Simulation summary

CuAu-ordered GaAlAs₂ (space group P4̄m2, #115), Ni_Ga center, alloy with an ordered atomic arrangement / r2SCAN with HSE06 band edges (remark: less sure for a partly filled d or f shell; a charge may not be stable; this method missed its lab check) / transition level above valence band (-1/-2): 1.59 eV / transition level below conduction band (-1/-2): 0.26 eV
4H-silicon carbide, nearest-neighbor N_C–V_Si pair, hk configuration, C(h) and Si(k) sites, total magnetic moment 2 μ_B for q = -1 and 1 μ_B for q = -2 / DFT (r2SCAN) (remark: such values missed their lab check) / emission width at 0 K (hole capture at charge -2): 0.36 eV
O-doped BP (F-43m, 6.7×10²⁰ cm⁻³, 1.56% of P sites substituted), ordered doping, neutral 3m-symmetry centers, lattice parameters constrained to undoped r2SCAN values, excluding spin-orbit coupling / TASK on r2SCAN geometries (remark: not checked against measurements) / magnetic moment per dopant: 1 μB / magnetic moment on O: 0.03 μB / magnetic moment on O's neighbors: 0.35 μB
gaseous Zr(C9H15N2Si)4 (C9H15N2Si has SMILES Cc1cc[n-]c(=N[Si](C)(C)C)c1), from the crystal with space group P-1, 4 formula units per primitive cell / rev-vdW-DF2 / dipole moment: 0.13 D / mean Zr-N bond length: 2.303 Å
amorphous ternary oxide containing indium and gallium in a mole ratio of 2 to 1, Ga atom (bonded to 5 O at 1.87 to 2.10 Å), defect-free, melt-quenched sample 4 / LAK on r2SCAN geometries (remark: such values missed their lab check; a learned potential made the glass) / quadrupole coupling C_Q of ⁷¹Ga: 11.6 MHz
fluorinated anatase TiO2(101), with 10.3 F per nm², ligand transfer F* + AlCl(CH3)2 → CH3* + AlFCl(CH3), which hands CH3 to a top Ti atom (originally bonded to 4 O and 2 F), 1.16 nm² cell / rev-vdW-DF2//r2SCAN+rVV10 (remark: r2SCAN+rVV10 missed its lab check on barriers; a higher saddle may lie on the way; the path was followed in a higher electronic state) / transition-state energy (relative to the separated reactants): 0.01 eV / reverse barrier (from the adsorbed products): 0.51 eV
gaseous TeHCl, name: chlorohydridotellurium / binary-encounter-Bethe (BEB) theory on G0W0 levels//ωB97X-D3(BJ) (remark: not checked against measurements) / total electron-impact ionization cross section at 70 eV: 9.29 Å² / total electron-impact ionization cross section at 100 eV: 8.56 Å² / total electron-impact ionization cross section at 200 eV: 6.28 Å² / total electron-impact ionization cross section at 500 eV: 3.46 Å² / total electron-impact ionization cross section at 1000 eV: 2.04 Å²
gas-phase dissociative electron attachment e⁻ + SeH(NHtBu) → Se(NHtBu) + H⁻ / ωB97M-V//ωB97X-D3(BJ) (remark: not checked against measurements) / thermochemical threshold energy at 0 K: 1.95 eV
bare Al(111) slab, adsorbed product of the step SiH3* → SiH2* + H* (earlier: SiH4 dissociates at its bond to H), at a coverage of 0.91/nm² / r2SCAN on r2SCAN+rVV10 geometries (remark: the product may have lower forms) / work function with the adsorbate: 4.42 eV
bixbyite In2O3 (space group Ia-3), C on O's site, net spin 1 μB at charge +3 and 0 μB at charge +2 / hybrid DFT (HSE06) (remark: it has rearranged away from the named sites; a lower state was found; one charge is never the lowest (negative U)) / transition level above valence band (+3/+2): 1.53 eV / transition level below conduction band (+3/+2): 1.08 eV
gaseous SiH2(OH2), name: aquadihydridosilicon / binary-encounter-Bethe (BEB) theory on Hartree-Fock orbitals with an ωB97M-V threshold (remark: this method missed its lab check) / peak total electron-impact ionization cross section: 7.26 Å²
amorphous ternary oxide containing gallium and zinc in a mole ratio of 1 to 5, Zn atom (bonded to 4 O at 1.92 to 2.00 Å), defect-free, melt-quenched sample 5 / LAK on r2SCAN geometries (remark: such values missed their lab check; a learned potential made the glass) / quadrupole coupling C_Q of ⁶⁷Zn: -12.3 MHz
a free-standing (001) film of 4 cation layers cut from α-PbO2-type (Pbcn) SnO2, indexed on a 4.7 × 5.7 × 5.2 Å cell, bare / r2SCAN+rVV10 (remark: not checked against measurements; it may have no barrier to the lower form; only metastable) / spacing between cation layers 1 and 2 (counted from the surface, mean of both faces): 2.600 Å / spacing between cation layers 2 and 3 (counted from the surface, mean of both faces): 2.640 Å
the reaction Ir(acac)3* + H* → Ir(acac)2* + Hacac* on Ir(100), Hacac: acetylacetone (enol), acac: acetylacetonate / r2SCAN+rVV10//rev-vdW-DF2 (remark: this method puts whole depositions too far uphill) / reaction energy (each species adsorbed separately): -2.37 eV
Ca interface diffusion at the Rh(111) ∥ α-Al₂O₃(0001) CSL interface (Al-terminated), 3:1 heterointerface supercell, azimuthal angle 30°, misfit strain of -2.2% and -2.2% accommodated in Al₂O₃ / DFT (r2SCAN) (remark: this method missed its lab check; an idealized interface; the cell's two interfaces act on each other across the thin layer) / energy of the substitutional Ca above the most stable state of Ca there: 0.12 eV / energy of the pair of substitutional Ca and a vacancy on Rh sites above the most stable state of Ca there: 0.00 eV
a-InGaZnO (In:Ga:Zn = 1:3:2), O atom (bonded to 1 Ga and 3 Zn; 3.02 Å from the defect) at an O vacancy holding one H (charge -1; as H on metal; the missing O was bonded to 2 Ga and 2 Zn; nearest metals Ga at 1.8 Å, Zn at 2.2 Å, Ga at 2.4 Å, Zn at 3.3 Å and Ga at 3.6 Å) / DFT (r2SCAN) (remark: not checked against measurements; a learned potential made the glass; metals trap two of the electrons, and in HSE06 such forms are almost never as stable as charge +1; without the cell's charged background, about 0.2 eV higher per unit of positive charge; with the core hole its sign may differ) / initial-state O 1s binding-energy shift (relative to its element's mean in the defect-free film): -0.55 eV / initial-state O 1s binding-energy shift (relative to the same atom without the defect): -0.11 eV
rearranged form of fluorinated hexagonal La2O3(0001), with F, after replacing 5.0 O per nm² by 2 F each, reaction O(surface) + F2(g) → 2 F(surface) + 1/2 O2(g), 1.20 nm² cell / rev-vdW-DF2//r2SCAN+rVV10 (remark: not checked against measurements) / mean reaction energy (from zero up to this coverage): -5.19 eV
otherwise hydrogen-terminated diamond(111), reaction H2O(g) → OH* + H* (dissociative adsorption) at two neighbouring top atoms (bare C and bare C), A = 0.88 nm² per surface cell / rev-vdW-DF2//r2SCAN+rVV10 (remark: r2SCAN+rVV10 missed its lab check on barriers; a spin crossing wasn't calculated) / reverse barrier: 3.38 eV
a-InGaZnO (In:Ga:Zn = 1:2:1), O atom (bonded to 1 In, 1 Ga and 1 Zn; 2.86 Å from the defect) at interstitial H (charge -1; as H on metal; nearest metals Ga at 1.7 Å, In at 2.1 Å, Zn at 3.5 Å, Ga at 3.6 Å and Ga at 3.8 Å) / DFT (r2SCAN) (remark: not checked against measurements; a learned potential made the glass; usually not the lowest form at this charge; includes a lasting rearrangement of the glass; without the cell's charged background, about 0.2 eV higher per unit of positive charge; with the core hole its sign may differ) / initial-state O 1s binding-energy shift (relative to its element's mean in the defect-free film): -0.45 eV / initial-state O 1s binding-energy shift (relative to the same atom without the defect): -0.67 eV
amorphous Ta2O5 with 4.7 OH per nm², etch step *Ta + *OH + HI(g) → *Ta-I + H2O(g) (HI turning OH into H2O), at a site with one Ta that starts bonded to O at 1.86, O at 1.90, O at 1.93, O at 1.97, O at 2.16 and O at 2.17 Å, 1.27 nm² cell / RPBE//r2SCAN+rVV10 (remark: not checked against measurements; a better way to the gas may need less; a higher saddle may lie on the way; one patch of a glass that a learned potential made; the saddle covers only a later part of the step; the surface is metastable, as it has a lower form) / overall barrier (largest rise from any state to a later one, desorption included): 0.36 eV
In–As bond cleavage in In(OH)₂(H₂O)-AsH₂ (a cluster model of InAs) by HF in aqueous solution, microsolvated by 3 extra waters, 1 mol/L etchant, metal binds the entering ligand first / PBE0-D3(BJ)/SMD//B3LYP-D4 (remark: this method missed its lab check; includes the metal's uptake of water; the metal may hold too few waters) / Gibbs energy of the product complex relative to the separated reactants (25 °C): 34.6 kJ/mol
CH3 adsorbed on Al-terminated θ-CuAl2(001) precovered with 1.1 iPr-amd per nm², 1.83 nm² cell, iPr-amd: N,N'-diisopropylacetamidinate / rev-vdW-DF2 / shortest bond from adsorbate C to surface Al: 2.01 Å / C-H bond length within the adsorbate: 1.10 Å
wurtzite GaN (space group P63mc), Cd on Ga's site next to Zn on Ga's site, charge -1, spin 1/2, about C1 symmetry, nucleus: N with 2 Ga at 1.91 to 1.92 Å, 1 Zn at 2.01 Å and 1 Cd at 2.22 Å, with the most spin / DD-PBE0 on HSE06 geometries / isotropic ¹⁴N hyperfine coupling a: 18.8 MHz / axial ¹⁴N hyperfine coupling b (A∥ = a + 2b): 26.6 MHz / quadrupole coupling eQVzz/h of ¹⁴N: 3.91 MHz / net spin on the atom (in its Voronoi cell): 0.553 electrons
interstitial O near the a-HfO₂/a-InGaZnO₄ interface, 6.1 Å into the amorphous InGaZnO4 from interface 1, bonded to 1 In + 1 O + 1 Zn at charge 0, bonded to 3 Ga + 1 In at charge -2 / HISS (remark: one site in one model; the same calculation in HSE06 missed its lab check) / effective correlation energy U (charge -1): -1.62 eV